clean RuAl(110) surface with an adsorbed Al_4 cluster, lowest-energy structure found, unreacted with the surface by r2SCAN+rVV10 (remark: this method missed its lab check; a larger cell may hold a lower, longer shape; the program warned about an electronic state; the slab's magnetism may be an artefact) → energy gain per atom on clustering of isolated adatoms (positive if clustering is favourable) -0.03 eV, single-atom removal energy, referenced to an isolated adatom on the surface -0.25 eV, formation energy per atom with respect to bulk metal -0.77 eV, Eb/n relative to isolated gas-phase atoms (positive = bound) 4.50 eV, ΔE of fission into supported clusters of size 2 and 2 -0.26 eV
a 4-atom Co cluster on β-Si3N4(10-10) with 4.5 NH2 and 4.5 NH per nm², lowest form found, unreacted with the surface by HSE06+D3(BJ)//r2SCAN+rVV10 (remark: the same calculation in r2SCAN+rVV10 missed its lab check; may include a change of the surface itself; an atom lies within the surface) → energy gain per atom on clustering of isolated adatoms (positive if clustering is favourable) 0.86 eV